Simulation summary

Within LDA, Ca2Ag3La [P4/mmm, #123] is found to have an enthalpy of formation of -0.31 eV atom⁻¹.

GeSiN2O [Cm, #8] was studied in LDA (remark: doubtful: it includes the strain energy of another functional's geometry), where its enthalpy of formation equals -1.31 eV atom⁻¹.

Within SG4, Cd2Si2PSbAs2 [C2] is found to have an enthalpy of formation of -0.03 eV atom⁻¹.

MoPd6Zn [P4/mmm] was studied in AM05 (remark: doubtful: it includes the strain energy of another functional's geometry), where its enthalpy of formation equals -0.25 eV atom⁻¹.

Within optB88-vdW, PdAs2 (palladium diarsenide) [Pnnm, #58] is found to have an enthalpy of formation of -0.27 eV atom⁻¹.

Within MS1, L12 VNi3 is found to have an enthalpy of formation of -0.18 eV atom⁻¹.

Within GGA-PBEsol, Ba2ZnGe [R3m, #160] is found to have an enthalpy of formation of -0.40 eV atom⁻¹.

BaSrFeTaO6 [F-43m, #216] was studied in HSE06 (remark: not the ground state), where its enthalpy of formation equals -2.80 eV atom⁻¹.